Simulation summary

nickel palladium silicide NiPdSi2 (Pmc21), isolated Sc impurity by r²SCAN → heat of solution of Sc -0.79 eV, heat of solution of Sc at saturation 1.32 eV, change of volume by one atom of Sc 6.1 Å³
MgZr3N4 (I4/mmm), dilute Sc solute by r²SCAN → heat of solution of Sc -3.50 eV, heat of solution of Sc at saturation -0.01 eV, change of volume by one atom of Sc 1.7 Å³
magnesium zirconium nitride MgZr2N (R-3m), isolated Sc impurity by r²SCAN → heat of solution of Sc -0.54 eV, heat of solution of Sc at saturation 0.01 eV, change of volume by one atom of Sc -1.0 Å³
FeCo10B3 (Fm-3m), dilute Sc solute by r²SCAN → heat of solution of Sc -1.49 eV, heat of solution of Sc at saturation 0.17 eV, change of volume by one atom of Sc 5.4 Å³
Ti4CN3 (Pm-3m), dilute Sc solute by r²SCAN → heat of solution of Sc -2.59 eV, heat of solution of Sc at saturation 0.00 eV, change of volume by one atom of Sc 3.2 Å³
ditantalum nitride (P-31m), isolated Sc impurity by r²SCAN → heat of solution of Sc -1.23 eV, heat of solution of Sc at saturation 0.48 eV, change of volume by one atom of Sc 1.4 Å³